DFT results

MACE-MPA-0 (machine-learned potential) gives AuSbTe2 (11-20) (R3m) (4.1 Å slab) a surface energy σ of 0.26 J/m^2. GGA-PBEsol predicts that Co2Hf3Ge3 (001) (Cmcm) (6.6 Å slab) has a surface energy σ of 1.95 J/m^2. MACE-MPA-0 (machine-learned potential) gives CuRuBC (010) (Amm2) (7.0 Å slab) a surface energy σ of 1.42 J/m^2. vdW-DF-cx predicts that the (010) surface of LiLa2TaO6 (P21/c) (8.6 Å film) (remark: doubtful: it includes the strain energy of another functional's geometry) has a surface energy σ of 1.43 J/m^2.